Within HSE06, NdOF (space group Pnma, no. 62) (remark: 4f levels left out) is found to have a theoretical minimum vertical gap between the valence and conduction bands of 6.73 eV and a theoretical band gap including spin-orbit coupling of 6.57 eV.